{"compound": "loss of one F atom from adsorbed AlH(CH3)F to the surface, forming AlH(CH3)* and F*, on Al-terminated Al3Ta(110)", "method": "RPBE//rev-vdW-DF2", "remark": "the top lies below the separated reactants or products", "E_a from the adsorbed reactant [eV]": 0.56, "saddle-point energy with respect to the gaseous reactant [eV]": -0.89}
{"compound": "tetragonal P42/nmc HfO2 with Ni substituting 9.38% of the cation sites and charge-compensating vacancies on 4.69% of the O sites", "system": "stress-free, Hf29Ni3O61 SQS supercell, one configuration", "method": "r²SCAN+rVV10", "remark": "this method missed its lab check; the tetragonal cell is distorted, and is tetragonal only on average", "energy difference from the polar Pca2_1 phase, E − E(Pca2_1) [meV per formula unit]": -17.5}
{"compound": "gaseous TaF", "system": "name: tantalum monofluoride", "method": "ωB97M-V//ωB97X-D3(BJ)", "remark": "the singlet is spin-contaminated, so the true gap is probably about twice this", "E(singlet) − E(triplet) [eV]": 0.36}
{"compound": "quartz (SiO2)", "space_group": "P3221", "system": "Au dopant on a Si site (Au(Si)), total spin moment of 2 μB in the +1 charge state and 1 μB in the 0 charge state", "method": "HISS", "remark": "such values missed their lab check", "full width at half maximum of the emission band at 0 K for electron capture at charge +1 [eV]": 0.62}